Compound & Case & Theory & Remark & Result \\
\hline
aminated monoclinic HfO2(001), with 3.8 bridging NH2 and 3.8 bridging OH per nm² & reaction C6H6N* + H* → aniline at a full inhibitor layer of aniline (bound by aniline + NH2* → C6H6N* + NH3; 3.8 per nm²), 1.06 nm² cell & transition-state theory on HSE06-D3(BJ)//r²SCAN+rVV10 & r2SCAN+rVV10 missed its lab check on layers' densities and losses; the slab has a lower form & log10 of the net rate per site in s⁻¹, ignoring competing reactions (150 °C) -3.1; log10 of the net rate per site in s⁻¹, ignoring competing reactions (250 °C) 1.0; log10 of the net rate per site in s⁻¹, ignoring competing reactions (350 °C) 3.7; log10 of the net rate per site in s⁻¹, ignoring competing reactions (450 °C) 5.7 \\
bare TiN(100) surface & reaction SiC3H9* + Cl* → SiC2H6Cl* + CH3* at a full inhibitor layer of chlorotrimethylsilane (bound by SiMe3Cl → SiC3H9* + Cl*; 2.2 per nm²), A = 1.78 nm² per cell & transition-state theory on r²SCAN+rVV10 & this method missed its lab check on layers' densities and losses; faster ways of decomposing weren't searched; the product can fall back, so it assumes a further step that takes 1 s; the products may lie far above their lowest places; with estimated vibrations & log10 of the net rate per site in s⁻¹, ignoring competing reactions (150 °C) -5.7; log10 of the net rate per site in s⁻¹, ignoring competing reactions (250 °C) -4.6; log10 of the net rate per site in s⁻¹, ignoring competing reactions (350 °C) -3.9; log10 of the net rate per site in s⁻¹, ignoring competing reactions (450 °C) -3.4 \\
bare TiC(100) surface & reaction MoOCl4 → MoOCl3* + Cl*, 1.21 nm² supercell, gas pressure 10 Pa & transition-state theory on rev-vdW-DF2//r²SCAN+rVV10 & this method missed its lab check on sticking probabilities; the product can fall back, so it assumes a further step that takes 1 s & log10 of the net rate per site in s⁻¹, ignoring competing reactions (150 °C) 1.7; log10 of the net rate per site in s⁻¹, ignoring competing reactions (250 °C) 1.4; log10 of the net rate per site in s⁻¹, ignoring competing reactions (350 °C) 1.2; log10 of the net rate per site in s⁻¹, ignoring competing reactions (450 °C) 1.0 \\
pristine Mo(110) & reaction Al(iBu)3 → C12H26Al* + H* (by C-H scission; Al(iBu)3 = triisobutylaluminium) at a full inhibitor layer of butanethiol (bound by BuSH → C4H9S* + ½ H2; 5.9 per nm²), less one molecule per cell,, 1.54 nm² supercell, gas pressure 10 Pa & transition-state theory on optB88-vdW//r²SCAN+rVV10 & not checked against measurements; an unconfirmed saddle; assumes that the H is carried off; with estimated vibrations & log10 of the net rate per site in s⁻¹, ignoring competing reactions (150 °C) -9.4; log10 of the net rate per site in s⁻¹, ignoring competing reactions (250 °C) -8.3; log10 of the net rate per site in s⁻¹, ignoring competing reactions (350 °C) -7.5 \\
germanium (100) surface, 2×1 dimer reconstruction, with one hydrogen atom on each dimer atom & reaction Ge-H* + PH2(tBu) → Ge-PH(tBu)* + H2 (PH2(tBu) = (tert-butyl)phosphine), 1.28 nm² supercell, gas pressure 10 Pa & transition-state theory on rev-vdW-DF2//r²SCAN+rVV10 & this method missed its lab check on sticking probabilities; with estimated vibrations & log10 of the net rate per site in s⁻¹, ignoring competing reactions (150 °C) -16.8; log10 of the net rate per site in s⁻¹, ignoring competing reactions (250 °C) -13.7; log10 of the net rate per site in s⁻¹, ignoring competing reactions (350 °C) -11.5; log10 of the net rate per site in s⁻¹, ignoring competing reactions (450 °C) -9.9 \\
pristine Rh(111) & reaction [C4H9S]* + MoO2Cl2 → Cl* + [C4H9S]MoO2Cl at a full inhibitor layer of butanethiol (bound by BuSH → C4H9S* + ½ H2; 7.0 per nm²), 0.99 nm² supercell, gas pressure 10 Pa & transition-state theory on r²SCAN+rVV10 & not checked against measurements; a lower path may exist; an inhibitor lifts off the surface, over an unknown barrier; from a constrained structure, not a true saddle; includes a rearrangement of the surface; r2SCAN+rVV10's magnetism here may be an artefact; the final products' energy is unknown; with estimated vibrations & log10 of the net rate per site in s⁻¹, ignoring competing reactions (250 °C) -43.5; log10 of the net rate per site in s⁻¹, ignoring competing reactions (400 °C) -33.8; log10 of the net rate per site in s⁻¹, ignoring competing reactions (550 °C) -27.6 \\
W(110), with half a layer of O in threefold hollows (2×1) & reaction HfCl4 → HfCl3* + Cl* at a full inhibitor layer of aniline (bound by aniline → C6H6N* + ½ H2; 3.5 per nm²), 1.70 nm² cell, gas at 10 Pa & transition-state theory on optB88-vdW//r²SCAN+rVV10 & not checked against measurements; the product can fall back, so it assumes a further step that takes 1 s; the top may be a constrained point on the way into the layer; with estimated vibrations & log10 of the net rate per site in s⁻¹, ignoring competing reactions (150 °C) -22.4; log10 of the net rate per site in s⁻¹, ignoring competing reactions (250 °C) -20.7; log10 of the net rate per site in s⁻¹, ignoring competing reactions (350 °C) -19.5 \\
SiO$_2$(101) (α-cristobalite, 4.9 Si-H/nm²) & reaction Si-H* + Hf(NEtMe)4 → Si-NEtMe* + HfH(NEtMe)3 (Hf(NEtMe)4 = tetrakis(ethylmethylamido)hafnium), 1.63 nm² supercell, gas pressure 10 Pa & transition-state theory on r²SCAN+rVV10 & this method missed its lab check on sticking probabilities; an unconfirmed saddle; with estimated vibrations & log10 of the net rate per site in s⁻¹, ignoring competing reactions (150 °C) -4.8; log10 of the net rate per site in s⁻¹, ignoring competing reactions (250 °C) -5.1; log10 of the net rate per site in s⁻¹, ignoring competing reactions (350 °C) -5.3; log10 of the net rate per site in s⁻¹, ignoring competing reactions (450 °C) -5.3 \\
pristine Cu(111) & reaction [CH3S]* + Ru(tmm)(CO)3 → [CH3S]Ru(tmm)(CO)2* + CO (Ru(tmm)(CO)3 = tricarbonyl(trimethylenemethane)ruthenium) at a full inhibitor layer of methanethiol (bound by MeSH → CH3S* + ½ H2; 6.1 per nm²), less one molecule per cell,, 1.48 nm² supercell, gas pressure 10 Pa & transition-state theory on rev-vdW-DF2//r²SCAN+rVV10 & not checked against measurements; an unconfirmed saddle; the separated products may be too high; with estimated vibrations & log10 of the net rate per site in s⁻¹, ignoring competing reactions (150 °C) -14.6; log10 of the net rate per site in s⁻¹, ignoring competing reactions (250 °C) -12.0; log10 of the net rate per site in s⁻¹, ignoring competing reactions (350 °C) -10.3 \\
bare cubic TaN(100), distorted & reaction MoO2Br2 → MoOBr2* + O*, 1.54 nm² supercell, gas pressure 10 Pa & transition-state theory on r²SCAN+rVV10 & this method missed its lab check on sticking probabilities; a higher saddle may lie on the way; a structure isn't fully relaxed; its electronic state is in doubt; other bonds change too; the ideal slab's distortion is peculiar to this cell; the product can fall back, so it assumes a further step that takes 1 s; the product is barely a minimum; the saddle may be that of another motion; with estimated vibrations & log10 of the net rate per site in s⁻¹, ignoring competing reactions (150 °C) -14.0; log10 of the net rate per site in s⁻¹, ignoring competing reactions (250 °C) -11.2; log10 of the net rate per site in s⁻¹, ignoring competing reactions (350 °C) -9.3; log10 of the net rate per site in s⁻¹, ignoring competing reactions (450 °C) -7.9 \\
amorphous Al$_2$O$_3$ surface bearing 7.2 OH groups per nm² & reaction O-H* + ZnEt2 → O-ZnEt* + C2H6 (ZnEt2 = diethylzinc) at a full inhibitor layer of (dimethylamino)trimethylsilane (bound by SiMe3(NMe2) + H* → SiC3H9* + C2H7N; 2.7 per nm²), less one molecule per cell,, 1.11 nm² supercell, gas pressure 10 Pa & transition-state theory on ωB97M-V//r²SCAN+rVV10 & not checked against measurements; one patch of a glass that a learned potential made; the slab has a lower form; with estimated vibrations & log10 of the net rate per site in s⁻¹, ignoring competing reactions (150 °C) 4.4; log10 of the net rate per site in s⁻¹, ignoring competing reactions (250 °C) 4.3; log10 of the net rate per site in s⁻¹, ignoring competing reactions (350 °C) 4.0 \\
pristine Co(0001) & reaction [C4H9O3P]H* + MoCl5 → [C4H9O3P]MoCl4* + HCl at a full inhibitor layer of butylphosphonic acid (bound by BuPO3H2 → PC4H10O3* + ½ H2; 5.4 per nm²), 1.47 nm² supercell, gas pressure 10 Pa & transition-state theory on optB88-vdW//r²SCAN+rVV10 & not checked against measurements; from a constrained structure, not a true saddle; the adsorbed precursor is ionized, so this holds only at about one per cell; the final products' energy is unknown; with estimated vibrations & log10 of the net rate per site in s⁻¹, ignoring competing reactions (250 °C) -43.1; log10 of the net rate per site in s⁻¹, ignoring competing reactions (400 °C) -33.7; log10 of the net rate per site in s⁻¹, ignoring competing reactions (550 °C) -27.7 \\
(2×2)-O/Ru(0001) with 1/4 ML of O at hcp sites & reaction MoCl5 → MoCl4* + Cl* at a full inhibitor layer of (dimethylamino)trimethylsilane (bound by SiMe3(NMe2) → SiC3H9* + C2H6N*; 1.1 per nm²), 1.76 nm² supercell, gas pressure 10 Pa & transition-state theory on r²SCAN+rVV10 & not checked against measurements; the inhibitors move aside, over an unknown barrier; the product can fall back, so it assumes a further step that takes 1 s; with estimated vibrations & log10 of the net rate per site in s⁻¹, ignoring competing reactions (250 °C) 4.1; log10 of the net rate per site in s⁻¹, ignoring competing reactions (400 °C) 3.8; log10 of the net rate per site in s⁻¹, ignoring competing reactions (550 °C) 3.4 \\
amorphous WO3 with 4.1 OH per nm² (a model of tungsten's native oxide), carrying the product of O-H* + RuCpEt(CO)2 → O-Ru(C5H5)(CO)2* + C2H6 & reaction Ru(C5H5)(CO)2* + H2 → RuH(C5H5)(CO)2* + H* (with that H on an atom that held the fragment, and then RuC7H6O2 leaves to the gas), 1.46 nm² supercell, gas pressure 10 Pa & transition-state theory on optB88-vdW//r²SCAN+rVV10 & not checked against measurements; an upper limit; one patch of a glass that a learned potential made; the precursor's own reaction is doubtful & log10 of the net rate per site in s⁻¹, ignoring competing reactions (150 °C) -9.1; log10 of the net rate per site in s⁻¹, ignoring competing reactions (250 °C) -6.6; log10 of the net rate per site in s⁻¹, ignoring competing reactions (350 °C) -4.9; log10 of the net rate per site in s⁻¹, ignoring competing reactions (450 °C) -3.7 \\
amorphous Si$_3$N$_4$ with 4.3×10¹⁴ cm⁻² NH$_2$ and 4.3×10¹⁴ cm⁻² NH & reaction N-H* + Cu(hfac)2 → N-Cu(hfac)* + Hhfac (Cu(hfac)2 = bis(hexafluoroacetylacetonato)copper), 2.33 nm² supercell, gas pressure 10 Pa & transition-state theory on rev-vdW-DF2//r²SCAN+rVV10 & this method missed its lab check on sticking probabilities; a lower, reacted state exists; an unconfirmed saddle; its edge-sharing tetrahedra may be unusually reactive; one patch of a glass that a learned potential made; the saddle may be that of another motion; the slab has a lower form; with estimated vibrations & log10 of the net rate per site in s⁻¹, ignoring competing reactions (150 °C) -0.6; log10 of the net rate per site in s⁻¹, ignoring competing reactions (250 °C) -0.7; log10 of the net rate per site in s⁻¹, ignoring competing reactions (350 °C) -1.0; log10 of the net rate per site in s⁻¹, ignoring competing reactions (450 °C) -1.1 \\
pristine Pt(111) & reaction [C4H9O3P]H* + MoO2Cl2 → [C4H9O3P]MoO2Cl* + HCl at a full inhibitor layer of butylphosphonic acid (bound by BuPO3H2 → PC4H10O3* + ½ H2; 4.8 per nm²), 1.67 nm² supercell, gas pressure 10 Pa & transition-state theory on rev-vdW-DF2//r²SCAN+rVV10 & not checked against measurements; a chelated product may be lower; with estimated vibrations & log10 of the net rate per site in s⁻¹, ignoring competing reactions (250 °C) -4.0; log10 of the net rate per site in s⁻¹, ignoring competing reactions (400 °C) -3.2; log10 of the net rate per site in s⁻¹, ignoring competing reactions (550 °C) -2.6 \\
bare NiSi(010) surface, indexed in Pnma with b as the shortest axis & reaction Ru(EtCp)2 → Ru(EtCp)* + EtCp* (Ru(EtCp)2 = bis(ethylcyclopentadienyl)ruthenium), 1.13 nm² supercell, gas pressure 10 Pa & transition-state theory on optB88-vdW//r²SCAN+rVV10 & r2SCAN+rVV10 missed its lab check on sticking probabilities; a higher saddle may lie on the way; crowded by its periodic images; the adsorbed molecule has a nearly broken bond; the slab has a lower form & log10 of the net rate per site in s⁻¹, ignoring competing reactions (150 °C) 4.2; log10 of the net rate per site in s⁻¹, ignoring competing reactions (250 °C) 4.1; log10 of the net rate per site in s⁻¹, ignoring competing reactions (350 °C) 4.1; log10 of the net rate per site in s⁻¹, ignoring competing reactions (450 °C) 4.1 \\
amorphous MoO$_3$ with 4.1 OH/nm² (model of the native oxide on Mo) & reaction [C5H4N]H* + Ru(EtCp)2 → [C5H4N]Ru(EtCp)* + EtCpH (Ru(EtCp)2 = bis(ethylcyclopentadienyl)ruthenium) at a full inhibitor layer of pyridine (bound by pyridine → C5H4N* + H*; 2.0 per nm²), 1.46 nm² supercell, gas pressure 10 Pa & transition-state theory on rev-vdW-DF2//r²SCAN+rVV10 & not checked against measurements; a structure isn't fully relaxed; from a constrained structure, not a true saddle; its electronic state is in doubt; one patch of a glass that a learned potential made; the separated products may be too high; with estimated vibrations & log10 of the net rate per site in s⁻¹, ignoring competing reactions (150 °C) -26.2; log10 of the net rate per site in s⁻¹, ignoring competing reactions (250 °C) -21.3; log10 of the net rate per site in s⁻¹, ignoring competing reactions (350 °C) -17.9 \\
hydroxylated h-La$_2$O$_3$(0001) with 10.0 OH nm⁻² & reaction Ru(dmbd)(CO)3 → RuC9H10O3* (in which the surface's O-H bond parts; Ru(dmbd)(CO)3 = tricarbonyl(2,3-dimethylbutadiene)ruthenium), 1.20 nm² supercell, gas pressure 10 Pa & transition-state theory on HSE06-D3(BJ)//r²SCAN+rVV10 & r2SCAN+rVV10 missed its lab check on sticking probabilities; the product can fall back, so it assumes a further step that takes 1 s; the slab has a lower form; the surface has many forms, and lower ones may exist & log10 of the net rate per site in s⁻¹, ignoring competing reactions (150 °C) -0.1; log10 of the net rate per site in s⁻¹, ignoring competing reactions (250 °C) -3.2; log10 of the net rate per site in s⁻¹, ignoring competing reactions (350 °C) -5.4; log10 of the net rate per site in s⁻¹, ignoring competing reactions (450 °C) -6.9 \\
O-MoO$_2$Br*-bearing hydroxylated monoclinic ZrO$_2$($\bar{1}$11) (4.5 bridging OH per nm²), from O-H* + MoO$_2$Br$_2$ → O-MoO$_2$Br* + HBr & reaction MoO2Br* + H2 → (MoO2Br·H2)* (with its H-H bond parted), 1.33 nm² supercell, gas pressure 10 Pa & transition-state theory on ωB97M-V//r²SCAN+rVV10 & not checked against measurements; a structure isn't fully relaxed; the product can fall back, so it assumes a further step that takes 1 s; with estimated vibrations & log10 of the net rate per site in s⁻¹, ignoring competing reactions (150 °C) -18.2; log10 of the net rate per site in s⁻¹, ignoring competing reactions (250 °C) -14.3; log10 of the net rate per site in s⁻¹, ignoring competing reactions (350 °C) -11.6; log10 of the net rate per site in s⁻¹, ignoring competing reactions (450 °C) -9.7 \\
silicon (100) surface, 2×1 dimer reconstruction, with one hydrogen atom on each dimer atom & reaction Si-H* + Hf(MeCp)2Me(OMe) → Si-OMe* + HfH(MeCp)2Me (Hf(MeCp)2Me(OMe) = methoxo(methyl)bis(methylcyclopentadienyl)hafnium), 1.18 nm² supercell, gas pressure 10 Pa & transition-state theory on ωB97M-V//r²SCAN+rVV10 & r2SCAN+rVV10 missed its lab check on sticking probabilities; a higher saddle may lie on the way; an unconfirmed saddle; from a constrained structure, not a true saddle & log10 of the net rate per site in s⁻¹, ignoring competing reactions (150 °C) -11.2; log10 of the net rate per site in s⁻¹, ignoring competing reactions (250 °C) -9.8; log10 of the net rate per site in s⁻¹, ignoring competing reactions (350 °C) -8.7; log10 of the net rate per site in s⁻¹, ignoring competing reactions (450 °C) -8.0 \\
ZnO(0001) (wurtzite, hydroxylated, bridging OH 5.6/nm²) & reaction MoO2Cl2 → MoO2Cl* + Cl* at a full inhibitor layer of (dimethylamino)trimethylsilane (bound by SiMe3(NMe2) + H* → SiC3H9* + C2H7N; 2.8 per nm²), 1.44 nm² supercell, gas pressure 10 Pa & transition-state theory on HSE06-D3(BJ)//r²SCAN+rVV10 & not checked against measurements; a product has no bond to the surface, and might desorb; a surface atom is drawn up, over an unknown barrier; from a constrained structure, not a true saddle; the polar slab has an unscreened field; the product can fall back, so it assumes a further step that takes 1 s; the top may be a constrained point on the way into the layer; with estimated vibrations & log10 of the net rate per site in s⁻¹, ignoring competing reactions (250 °C) -5.2; log10 of the net rate per site in s⁻¹, ignoring competing reactions (400 °C) -7.1; log10 of the net rate per site in s⁻¹, ignoring competing reactions (550 °C) -8.3 \\
pristine Ta(110) & reaction [C6H5N]H* + HfCl4 → [C6H5N]HfCl3* + HCl at a full inhibitor layer of aniline (bound by aniline → C6H6N* + ½ H2; 2.4 per nm²), 1.23 nm² supercell, gas pressure 10 Pa & transition-state theory on optB88-vdW//r²SCAN+rVV10 & not checked against measurements; with estimated vibrations & log10 of the net rate per site in s⁻¹, ignoring competing reactions (150 °C) -5.6; log10 of the net rate per site in s⁻¹, ignoring competing reactions (250 °C) -4.8; log10 of the net rate per site in s⁻¹, ignoring competing reactions (350 °C) -4.1 \\
amorphous Ta$_2$O$_5$ surface bearing 4.7 OH groups per nm² & reaction Ru(PhEt)(Et-chd) → RuC8H12* + C8H10* (and then C8H10 leaves to the gas; Ru(PhEt)(Et-chd) = (1-ethyl-1,4-cyclohexadiene)(ethylbenzene)ruthenium), 1.27 nm² supercell, gas pressure 10 Pa & transition-state theory on optB88-vdW//r²SCAN+rVV10 & r2SCAN+rVV10 missed its lab check on sticking probabilities; a lower path may exist; an upper limit; crowded by its periodic images; one patch of a glass that a learned potential made; the saddle may be that of another motion; the slab has a lower form & log10 of the net rate per site in s⁻¹, ignoring competing reactions (150 °C) -6.3; log10 of the net rate per site in s⁻¹, ignoring competing reactions (250 °C) -2.7; log10 of the net rate per site in s⁻¹, ignoring competing reactions (350 °C) -2.0; log10 of the net rate per site in s⁻¹, ignoring competing reactions (450 °C) -1.9 \\